First-principles data

compound; theory; breaking C-H bond distance at the TS [Å]; TS imaginary mode frequency with a frozen slab (absolute value) [cm-1]; q_Bader(ads) at the TS [e]; change in forward activation energy on including zero-point energy [eV]
reaction cyclo[CH2CH2CH2CH2CH2]* → cyclo[CH2CH2CH2CH2CH]* + H* on Si-terminated C49-TiSi2(021) (axes a < c < b); rev-vdW-DF2; 1.63; 1077; -0.43; -0.17